r2SCAN predicts that O on N's site next to Zr on Al's site in wurtzite AlN (space group P63mc) (in its lowest form at each charge) (remark: not checked against measurements) has a relaxation volume for q = -1, EF at the VBM of 13.6 Å^3, a charge-state -1 relaxation volume, Fermi level pinned to the conduction band edge of 6.8 Å^3, a change in formation energy per unit tensile biaxial strain in the (001) plane for charge state -1 with the Fermi level at the valence band maximum of -367 meV/%, a strain derivative of the defect formation energy for uniaxial stress along [100] (tensile strain positive), charge state -1, EF at the VBM, minimum over defect orientations of -137 meV/% and a formation energy change per unit tensile strain under [100] uniaxial stress, highest value over orientations, q = -1, EF at the valence band maximum of -128 meV/%.
r2SCAN gives an As dopant on a N site complexed with a Zn dopant on a Ga site (As_N–Zn_Ga) in alpha-gallium nitride (lowest-energy structure taken separately for each charge) (remark: not checked against measurements) a V_rel (q = 0) of 17.0 Å^3, a slope of the defect formation energy versus biaxial strain in the (001) plane (tensile positive) for charge state 0 of -277 meV/%, a strain derivative of the defect formation energy for uniaxial stress along [100] (tensile strain positive), charge state 0, minimum over defect orientations of -134 meV/% and a highest slope of formation energy vs. tensile strain among defect orientations, uniaxial stress along [100], charge 0 of -73 meV/%.